Calculated properties

Within PBE0, magnesium scandium zirconium nitride (MgSc2ZrN4) [I-42m] is found to have a stiffness matrix element C33 of 185.6 GPa, a stiffness matrix element C44 of 79.16 GPa, a VRH Poisson's ratio of 0.339, an aggregate compressional wave velocity VP of 7.452 km/s, a polycrystalline shear wave velocity of 3.675 km/s and an elastic-constant Debye temperature TD of 505.9 K.

Ti4GaN2S [P-6m2] was studied in DFT-PBEsol, where its stiffness matrix element C33 equals 327.0 GPa, its stiffness matrix element C44 equals 144.1 GPa, its VRH Poisson's ratio equals 0.225, its aggregate compressional wave velocity VP equals 7.925 km/s, its polycrystalline shear wave velocity equals 4.719 km/s and its elastic-constant Debye temperature TD equals 674.7 K.

Ta3C2As [P6_3/mmc] was studied in DFT-PBEsol, where its stiffness matrix element C33 equals 418.2 GPa, its stiffness matrix element C44 equals 191.7 GPa, its VRH Poisson's ratio equals 0.263, its aggregate compressional wave velocity VP equals 5.739 km/s, its polycrystalline shear wave velocity equals 3.256 km/s and its elastic-constant Debye temperature TD equals 460.3 K.

strontium iridium silver carbide (Sr2IrAgC) [P4/mmm] was studied in DFT-PBEsol, where its stiffness matrix element C33 equals 366.0 GPa, its stiffness matrix element C44 equals 17.89 GPa, its ħω_p (directional average) equals 4.255 eV, its Drude ħω_p (ab-plane component) equals 2.231 eV, its c-axis Drude plasma frequency equals 6.660 eV and its ρ0λ averaged over transport directions equals 18.84 10⁻¹⁶ Ω m².